Within DFT (PBE), tetragonal ZrOS [P4/nmm] is found to have a rigidity modulus of 86.4 GPa and a Young modulus of 221 GPa.